First-principles data

orthorhombic (Pca2_1) Hf0.5Zr0.5O2(001) ferroelectric capacitor with Mo(110) electrodes at zero bias, 8 cation planes thick, ordered alloy, bcc Mo strained to fit the film, abrupt single-domain model, polarization counted from cubic fluorite, with 1/6 O removed for each outermost cation at its top interface, polarized away from the top interface by r2SCAN+rVV10 (remark: not checked against measurements; includes any change in the interface's reconstruction) → uncorrected oxygen removal energy at the stoichiometric interface with respect to O2 at 0 K 4.50 eV per O removed